Computed values

Q: What does revTPSS give for Ni3Co2Si10 (I4/mmm) (remark: doubtful: it includes the strain energy of another functional's geometry)?
A: The formation enthalpy is -0.5 eV per atom.

Task: estimate the MS2 result for Hf2PbBaO6 (P4/mmm) (remark: doubtful: it includes the strain energy of another functional's geometry).
Answer: formation enthalpy -3.1 eV per atom

Q: What does PET-MAD-S 1.6 (machine-learned potential) give for W3NbS8 (P-6m2) (remark: doubtful: it includes the strain energy of another functional's geometry)?
A: The formation enthalpy is -1.0 eV per atom.

Q: What does SevenNet-l3i5 (machine-learned potential) give for SnGeSi2O8 (Pm)?
A: The formation enthalpy is -2.0 eV per atom.

Task: estimate the LDA result for SbGaAs2 (Cm).
Answer: formation enthalpy -0.1 eV per atom

Task: estimate the MACE-MPA-0 (machine-learned potential) result for AlMoPt2 (Pmm2).
Answer: formation enthalpy -0.6 eV per atom

Task: estimate the PBEsol result for Zn4YLiGe4 (P4mm).
Answer: formation enthalpy -0.2 eV per atom

Q: What does PBEsol give for hafnium germanate (Cmmm)?
A: The formation enthalpy is -2.6 eV per atom.

Q: What does r²SCAN give for Ca2GaSn (Amm2) (remark: doubtful: it includes the strain energy of another functional's geometry)?
A: The formation enthalpy is -0.7 eV per atom.

Task: estimate the LAK result for Na4SiCO6 (C2) (remark: doubtful: it includes the strain energy of another functional's geometry).
Answer: formation enthalpy -2.1 eV per atom

Q: What does PBEsol give for Cd3Pd3As2 (Pm)?
A: The formation enthalpy is -0.2 eV per atom.

Q: What does PBE give for MgSO (R3)?
A: The formation enthalpy is -1.4 eV per atom.

Q: What does PBEsol give for Si3Ge5 (Pm)?
A: The formation enthalpy is 0.0 eV per atom.

Q: What does PET-OMAD-S+D3(BJ) (machine-learned potential) give for InAuCl4 (C2/m)?
A: The formation enthalpy is -0.7 eV per atom.

Task: estimate the LDA result for AlIn3PAs3 (P3m1).
Answer: formation enthalpy -0.3 eV per atom

Task: estimate the PBEsol result for CdPtSeTe (P4/mmm).
Answer: formation enthalpy -0.2 eV per atom

Task: estimate the PBE result for a 2D sheet of Bi3SbSe6 (remark: doubtful: it includes the strain energy of another functional's geometry).
Answer: formation enthalpy -0.3 eV per atom

Q: What does r²SCAN give for CoRuSi4 (R-3m) (remark: doubtful: it includes the strain energy of another functional's geometry)?
A: The formation enthalpy is -0.3 eV per atom.

Task: estimate the PBE result for CeN (Fm-3m).
Answer: formation enthalpy -1.5 eV per atom
When it is measured, the formation enthalpy is -326 kJ/mol (rock salt).

Task: estimate the PET-OMAD-S (machine-learned potential) result for ScGeSbTe4 (I-4m2).
Answer: formation enthalpy -0.4 eV per atom

Task: estimate the r²SCAN+rVV10 result for W2MoTe6 (P3m1).
Answer: formation enthalpy -0.2 eV per atom

Task: estimate the MACE-MPA-0 (machine-learned potential) result for AgNiCo2 (R3m).
Answer: formation enthalpy 0.2 eV per atom

Q: What does PBE give for Pt3La7 (P63mc)?
A: The formation enthalpy is -0.8 eV per atom.

Q: What does BLYP give for FeCoB (Ima2)?
A: The formation enthalpy is -0.2 eV per atom.